Calculated properties

We ran DFT-r2SCAN on a LaSi2/AlGaSb2(001) Schottky junction and found that its interface energy is -0.57 J/m². When Pn-3m Cu2O(110) on Fddd Sc2Te3(001) is calculated with r2SCAN+rVV10 with HSE06 band edges, the valence offset (film less substrate) is -0.77 eV and the conduction offset (film less substrate) is 0.85 eV. We ran r2SCAN+rVV10 with HSE06 band edges on the SrAl4O7(100)/Bi2TeO6(110) heterointerface and found that its valence offset (film less substrate) is -0.02 eV and its conduction offset (film less substrate) is 2.61 eV. We ran dielectric-dependent PBE0 on the GaAs–Ga2Hf2O7 interface (remark: a learned potential made the glass; this method failed its lab check) and found that its calculated insulator gap is 5.597 eV.